Computed values

Q: What does DFT (LDA) give for the Co-Ni-Al-In compound Co4Ni2AlIn5 [I4/mmm, tetragonal] (remark: doubtful: it includes the strain energy of another functional's geometry)?
A: The alloy formation enthalpy from the P4/mmm parent compounds Co2NiAl3 and Co2NiIn3 is 13.08 meV per atom.